Calculations on NaCaScF6 in P3 with DD-r²SCANH yield a calculated band-gap energy of 12.15 eV.
With DFT (PBEsol), we obtain for AlAsS4 in I-4 (remark: without LO-TO splitting) a highest optical phonon frequency at Γ of 448 1/cm.
Calculations on Au2CuZn in P4/mmm with r2SCAN meta-GGA yield a D_calc of 14.44 g/cm3, a mean nearest-neighbour distance of 2.686 Å, a unit-cell parameter a of 3.081 Å, a c of 6.334 Å and an average distance from the Cu site to its 12 nearest neighbors of 2.813 Å.
Calculations on AgMg3Zn2 in Amm2 with r2SCAN meta-GGA yield a formation energy of -0.08 eV atom⁻¹.
Calculations on TiFeCoSi in F-43m with DFT (PBEsol) yield a D_calc of 7.005 g/cm3, a mean nearest-neighbour distance of 2.449 Å, a unit-cell parameter a of 5.655 Å and an average distance from the Ti site to its 8 nearest neighbors of 2.449 Å.
With DFT (PBEsol), we obtain for stannite Cu2HgGeTe4 in I-42m a mean atomic volume of 28.0 A^3/atom.
With HSE06 hybrid DFT, we obtain for Na2CuAsS4 in I-42m (on the lattice of Na2CuSbS4) (remark: without LO-TO splitting) a highest optical phonon frequency at Γ of 387 1/cm.
With DFT (PBEsol), we obtain for Cs4BaSr3Bi4 in I-42m (+1.6% (001) biaxial strain) a strain energy of 1.551 meV/atom and an average of the two in-plane principal stresses (tension taken as positive) of 0.307 GPa.
Calculations on MgHg2ZnTe4 in I-42m with HSE06 hybrid DFT yield a D_calc of 6.248 g/cm3, a mean nearest-neighbour distance of 2.730 Å, a unit-cell parameter a of 6.453 Å, a c of 12.78 Å and a mean bond length at the Te site for 4-fold coordination of 2.787 Å.
Calculations on BaPdZn2 in R-3m (+2.4% (0001) biaxial strain) with DFT-LDA yield a mean atomic volume of 23.1 A^3/atom.
With DFT (PBEsol), we obtain for Ta4Au in I4/m (remark: without LO-TO splitting) a highest optical phonon frequency at Γ of 183 1/cm.
With r2SCAN meta-GGA, we obtain for Co2PtNi in I4/mmm (remark: without LO-TO splitting) a highest optical phonon frequency at Γ of 263 1/cm.
Calculations on Pd2AuIn in P4/mmm with r2SCAN meta-GGA yield a unit-cell parameter a of 4.141 Å, a c of 3.878 Å, a D_calc of 13.10 g/cm3 and a mean nearest-neighbour distance of 2.837 Å.
Calculations on RbMgAuS2 in Cmme with r2SCAN meta-GGA (remark: without LO-TO splitting) yield a highest optical phonon frequency at Γ of 376 1/cm.
With DFT (PBEsol), we obtain for Mg2In3GaO8 in R-3m ((11-20) biaxial strain, ε_∥ = -3.6%, ε_⊥ = 0) a calculated band-gap energy of 2.34 eV.
Calculations on YScCu2Te4 in P2/m with PET-OMat-S (machine-learned potential) yield a minimum optical phonon frequency ω_min at the Γ point (imaginary modes negative) of 37.35 1/cm.